We ran r²SCAN on YRh3Al2 in P6/mmm (in the unit cell of YCu3Al2) and found that its mean nearest-neighbour distance is 2.580 angstrom and its mean Rh-site bond distance (CN = 8) is 2.557 angstrom.